Computed values

According to r²SCAN+rVV10, Th<sub>3</sub>Na<sub>2</sub>Ge<sub>3</sub> (0001) in P6<sub>3</sub>/mcm has an E<sub>vac</sub> − E<sub>F</sub> of 2.64 eV.
According to RPBE, PtNiGe<sub>2</sub> (101) in Pmn2<sub>1</sub> has a DFT (RPBE) adsorption energy for H* of -0.02 eV, a CH<sub>3</sub> adsorption energy using the revised PBE functional of Hammer, Hansen and Nørskov of 0.41 eV and a RPBE adsorption energy of H relative to that of CH<sub>3</sub> of -0.42 eV.
According to hybrid DFT (HSE06), Sn<sub>2</sub>Ca<sub>5</sub>As<sub>6</sub> in Pbam has a calculated E<sub>g</sub>^dir of 0.58 eV.
According to MS2, the O<sub>i</sub> defect in Nb<sub>3</sub>B<sub>2</sub> in P4/mbm has an excess volume of the cell with one added O atom over the pristine cell of 7.5 Å^3.
At the r²SCAN+rVV10 level, In<sub>2</sub>CdGeN<sub>4</sub> in I-4 shows a formation energy from the elements of -0.12 eV per atom.
At the r²SCAN+rVV10 level, WLa<sub>3</sub>O<sub>6</sub>Cl<sub>3</sub> in P6<sub>3</sub>/m shows a D<sub>calc</sub> of 6.43 g/cc, an energy relative to competing phases of -54 meV atom⁻¹ and a cohesive energy of 6.53 eV per atom.
According to r²SCAN+rVV10, Ta4Mo3Te14 in P-62c has a shear modulus G of 15 GPa and a Young's modulus of 39 GPa.
According to DFT (r2SCAN), MgLi<sub>2</sub>Cl<sub>4</sub> in Fd-3m has a K<sub>0</sub> of 33 GPa.
At the DFT (r2SCAN) level, Nb<sub>2</sub>TaO<sub>6</sub> in P4<sub>2</sub>/mnm shows a K<sub>0</sub> of 243 GPa.
According to DFT (r2SCAN), MnLi<sub>17</sub>N<sub>6</sub> in Pmm2 has a D<sub>calc</sub> of 1.59 g/cc, an energy relative to competing phases of 83 meV atom⁻¹, a cohesive energy of 2.85 eV per atom and a total density of states (TDOS) at E<sub>F</sub> of 0.05 per eV per atom.
According to DFT (r2SCAN), orthorhombic sodium tantalate (110) in Pnma has a surface energy σ of 1.10 J m⁻².
According to DFT (r2SCAN), Rh<sub>6</sub>FeB<sub>3</sub> in Cm has a K<sub>0</sub> of 245 GPa.